Simulation summary

second TS in the aqueous Ti-O bond-breaking reaction between H3PO4 and the Ti(OH)2F-OTi(OH)3 cluster model of TiO2, 3 further explicit waters, etchant at 1 mol/L, a path on which the metal first binds the new group; at this point: 2 H transfers
functional: B3LYP-D4/C-PCM
distance between the central Ti and the leaving O: 2.044 angstrom
abs(ν_imag): 836 cm-1

third TS in the aqueous-phase Ti-O bond cleavage of Ti(OH)2F-OTi(OH)3 (a cluster model of TiO2) by H2O2 without breaking its O-O bond, 3 further explicit waters, etchant at 1 mol/L, a path on which the metal first binds the new group; at this point: H transfer
functional: B3LYP-D4/C-PCM
distance between the central Ti and the leaving O: 1.899 angstrom
abs(ν_imag): 756 cm-1

the gas-phase protolysis Ti(N(CH3)2)2Cl2 + CH3OH → Ti(N(CH3)2)2(CH3O)Cl + HCl
functional: ωB97X-D3(BJ)
Ti-O distance (new bond, first product): 1.78 angstrom
Mayer bond order of the first product's new titanium–oxygen bond: 1.00
Hirshfeld stockholder charge on the first product's titanium atom: 0.50 e
r_H–Cl (new bond in product 2): 1.28 angstrom
Mayer's bond order for the new hydrogen-chlorine bond in the second-listed product: 0.99

first transition state in the aqueous cleavage of the Ti-O bond of Ti(OSiH3)2(OH)-OSiH3 (a cluster model of a silicate of Ti) by HF2⁻, 3 further explicit waters, etchant at 1 mol/L, a path on which the metal first binds the new group; at this point: Ti-F forms and H transfer
functional: B3LYP-D4/C-PCM
distance between the central Ti and the leaving O: 1.851 angstrom
abs(ν_imag): 188 cm-1
interatomic distance r(Ti-F) for the developing bond: 2.542 angstrom
∠(incoming group···central atom–leaving group): 84 °